According to PET-OMat-S (machine-learned potential), the V-Cu-Al-In compound V₂Cu₂AlIn (P4/nmm, no. 129) (2 + 2 superlattice) has a ΔHf of -0.06 eV/atom.
At the HSE level, Ru2CoNi2Al3 (R3m) (remark: doubtful: it includes the strain energy of another functional's geometry) shows a ΔHf of -0.63 eV/atom.
According to r²SCAN, ordered GeAs₀.₅P₀.₅ (Amm2, no. 38) (3 + 3 superlattice) has a ΔHf of 0.09 eV/atom.
At the LDA level, ordered W₀.₅Mo₀.₅Rh (P4/mmm, no. 123) (remark: doubtful: it includes the strain energy of another functional's geometry) shows a ΔHf of -0.19 eV/atom.
At the WC level, ScCoBC (Pmm2, no. 25) (3 + 3 superlattice) (remark: doubtful: it includes the strain energy of another functional's geometry) shows a ΔHf of -0.35 eV/atom.
At the GGA-PBEsol level, BaPb2 (P-3m1) shows a ΔHf of -0.51 eV/atom.
At the GAM level, CoNi₂InSb (cobalt nickel indium antimonide) (P6̄m2, no. 187) (remark: doubtful: it includes the strain energy of another functional's geometry) shows a ΔHf of 0.01 eV/atom.
At the r²SCAN level, the Nb-Pd compound NbPd₄ (I4/m, no. 87) shows a ΔHf of -0.37 eV/atom.
According to GGA-PBEsol, Eu₄As₂O (I4/mmm, no. 139) has a ΔHf of -1.72 eV/atom.
At the GGA-PBEsol level, the Mn-Co-Al-Ga compound MnCo₂Al₂Ga₂ (P4/mmm, no. 123) (2 + 2 superlattice) shows a ΔHf of -0.35 eV/atom.
According to BEEF-vdW, D019 Ti3Sn (P63/mmc) has a ΔHf of -0.28 eV/atom.
At the r²SCAN level, Cs₂BiSbTe₄ (Pm, no. 6) (1 + 1 superlattice) shows a ΔHf of -0.67 eV/atom.
At the MACE-MPA-0 (machine-learned potential) level, TlRbLi₂TeSe (Pm, no. 6) (4 + 4 superlattice) shows a ΔHf of -0.95 eV/atom.
At the GGA-PBEsol level, GdLuO₃ (gadolinium lutetium oxide) (P3̄m1, no. 164) (2 + 2 superlattice) shows a ΔHf of -3.55 eV/atom.
According to LDA, Mn2Rh2Co2AlGa (P-4m2) (1 + 1 superlattice) has a ΔHf of -0.35 eV/atom.
At the PET-OMat-S (machine-learned potential) level, Cs₂CaMgSb₂ (cesium calcium magnesium antimonide) (P4̄m2, no. 115) shows a ΔHf of -0.70 eV/atom.